crystal	case	theory	greatest force pulling the F back [eV/Å]	rise of the F at the greatest force [Å]	angle of its flight from the normal (as the F comes clear) [degrees]	kinetic energy of its lateral motion (as the F comes clear) [eV]	kinetic energy of the slab (as the F comes clear) [eV]	largest displacement in the slab (as the F comes clear) [Å]
initially bare diamond(100), with symmetric dimers (2×1), then modified (added F: 7.9 per nm²)	recoil ejection of F from the surface, single trajectory, topmost F bonded to 1 surface C atom and given 5.645 eV of kinetic energy along the outward normal, 1.01 nm² supercell, T = 0 K	r²SCAN molecular dynamics	4.54	0.44	20	0.06	0.31	0.13